TiSi2 (Fddd), P trapped at a vacancy of Ti, P next to 7 Si and 4 Ti, one Si atom moved from its own site to a site of Ti by PBEsol on rescaled r2SCAN geometries (remark: not checked against measurements; a lower, broken-up form of the interstitial isn't counted) → binding energy of interstitial P to the vacancy (positive if they attract, without zero-point energy) 2.58 eV, binding energy of interstitial P to the vacancy (positive if they attract, with zero-point energy from r2SCAN) 2.59 eV
Ir (Fm3̄m), one phosphorus atom captured by a single vacancy, P coordinated by 12 Ir by r2SCAN+rVV10 on rescaled r2SCAN geometries (remark: not checked against measurements; the small cell strains the interstitial, raising its energy) → binding energy of interstitial P to the vacancy (positive if they attract, without zero-point energy) 3.92 eV, binding energy of interstitial P to the vacancy (positive if they attract, with zero-point energy from r2SCAN) 3.99 eV